Calculated properties

With r2SCAN, we obtain for layered hexagonal (held flat) AlN with Zn on 12.5% of the cation sites and compensating vacancies on 4.17% of the N sites (stress-free, one quasi-random Al42Zn6N46 cell) (remark: not checked against measurements) a ΔE relative to wurtzite of 207.7 meV per formula unit. Calculations on La-substituted Ga₀.₇₅Sc₀.₂₅N in the zinc blende structure, with a La cation site fraction of 2.08% (σ = 0, single SQS configuration, Ga₃₅Sc₁₂LaN₄₈) with HSE06 on r2SCAN+rVV10 geometries (remark: not checked against measurements) yield a ΔE relative to wurtzite of 64.1 meV per formula unit. Calculations on B-doped rocksalt Ga₀.₇₅Sc₀.₂₅N with 4.17% of the cation sites substituted (σ = 0, single SQS configuration, Ga₃₄Sc₁₂B₂N₄₈) with r2SCAN+rVV10 (remark: this method missed its lab check) yield a ΔE relative to wurtzite of 449.5 meV per formula unit. Calculations on h-AlN (layers fixed flat) with 25% Sc on the cation sublattice in fully substituted c-axis columns (Al₃₆Sc₁₂N₄₈ cell at its equilibrium lattice parameters) with LDA (remark: not checked against measurements) yield a ΔE relative to wurtzite of 91.0 meV per formula unit.